DFT results

At the HSE06 hybrid DFT level, CsYBiH in P3m1 (lattice parameters set to CsInBiH values) shows a calculated energy gap of 2.3 eV.
At the r2SCAN meta-GGA level, Li2Na2ZrS3Se in P1 shows a calculated energy gap of 2.8 eV.
At the DFT (PBEsol) level, GeHfO4 in Cmmm shows a harmonic mean of the directional hole effective masses of 1.647 m0, a Hill shear modulus of 114.2 GPa, an E_VRH of 293.3 GPa, a ν_VRH of 0.284 and a longitudinal sound velocity vl (polycrystalline) of 6.904 km s⁻¹.
According to r2SCAN meta-GGA, SnGe in Pmma has a cell parameter a of 4.313 Å, a lattice parameter b of 4.336 Å, a c-axis lattice parameter of 6.171 Å, a density of 5.506 g/cm³, a mean nearest-neighbour distance of 2.599 Å and a shortest Sn nearest-neighbour distance of 2.654 Å.
As measured, Ti2O (P-3m1) has a = 2.959 Å (anti-CdI2 type, 298 K) and a density of 5 g/cm³ (hexagonal, X-ray density). According to r2SCAN meta-GGA, anti-CdI2-type dititanium monoxide has a cell parameter a of 2.957 Å, a c-axis lattice parameter of 4.820 Å, a density of 5.083 g/cm³ and a mean nearest-neighbour distance of 2.145 Å.
According to r2SCAN meta-GGA, RbPtO6Cl in P312 (remark: doubtful) has an electron effective mass of 1.62 m0.
According to r2SCAN-L, Hf2Ti2O in P-3m1 has a V/N of 16 A^3/atom.
At the PET-OMat-S (machine-learned potential) level, Sc2ZrZnCu2Al3 in Amm2 (remark: without LO-TO splitting) shows a highest phonon wavenumber at q = 0 (without LO–TO splitting) of 298 1/cm.
At the optB88-vdW level, Sr2PdPtAs2 in Pc shows an electronic density of states near the Fermi level (within about 0.4 eV) of 0.428 states/eV per atom.
At the DFT-LDA level, BaCa2S3 in Immm shows a calculated direct band gap of 1.915 eV.
According to r2SCAN+D3(BJ)-ATM, RhCu5 in P2/m has a V/N of 12 A^3/atom.
According to DFT (PBEsol), Ti3Co2Cu in P4/mmm (+3% biaxial strain in the (001) plane) has a net spin moment of 0.0 Bohr magnetons per atom.
According to r2SCAN meta-GGA, Ag4LiI5 in R-3m (lattice parameters set to Na4LiI5 values) has a mean nearest-neighbour distance of 3.183 Å and a mean bond length between the Ag site and its 6 nearest neighbours of 3.179 Å.
At the r2SCAN+D3(BJ) level, Hf2IClBr4 in Pm shows a minimum optical phonon frequency ω_min at the Γ point (imaginary modes negative) of 41.93 1/cm.
At the MACE-MPA-0 (machine-learned potential) level, Sr2Au2ZnSi5 in Amm2 (-1% uniaxial strain along [100]) (remark: without LO-TO splitting) shows a highest phonon wavenumber at q = 0 (without LO–TO splitting) of 325 1/cm.
At the r2SCAN+rVV10 level, SrAg2GeSi in Fmm2 shows a V/N of 21 A^3/atom.